Calculated properties

According to r2SCAN, ScCd3 (P63/mmc, No. 194) (remark: metallic, and in good metals electrons carry most of the heat) has an electron thermal conductivity ke at room temperature (WF law) of 39 W m-1 K-1, a B/G of 2.45, a vl of 3.78 km s⁻¹, a sound velocity vT (shear mode) of 1.94 km s⁻¹, a mean acoustic wave velocity of 2.18 km s⁻¹, a θD of 235 K and a theoretical minimum κL of 0.56 W m-1 K-1.
According to r2SCAN, L12 MnZn3 (remark: metallic, and in good metals electrons carry most of the heat) has an electronic contribution to the thermal conductivity (WF law, PBEsol, 300 K) of 46 W m-1 K-1, a B/G of 1.60, a vl of 4.82 km s⁻¹, a sound velocity vT (shear mode) of 2.82 km s⁻¹, a mean acoustic wave velocity of 3.12 km s⁻¹, a θD of 387 K and a theoretical minimum κL of 1.0 W m-1 K-1.